Computed values

crystal & symmetry & functional & ΔE relative to Pbam [meV per atom] \\
\hline
inverse spinel Cd$_2$SnO$_4$ & No. 74 & PET-OMAD-S (machine-learned potential) & 19.87 \\